Simulation summary

Calculations on Cr3PtB2C (Cmcm) with GGA-PBE yield a net magnetic moment of 0.00 μB per atom.
Calculations on Sr2ZrRuO6 (C2/m) (+3% uniaxial strain along [100], other dimensions held) with GGA-PBE yield a net magnetic moment of 0.20 μB per atom.
With GGA-PBEsol, we obtain for orthorhombic HfTaTi2O8 (No. 47) (-1% biaxial strain parallel to (001)) a net magnetic moment of 0.04 μB per atom.
Calculations on rhombohedral Fe3TeO6 (No. 146) (uniaxial ε_[0001] = +1.5%, ε⊥ = 0) with GGA-PBE yield a net magnetic moment of 0.42 μB per atom.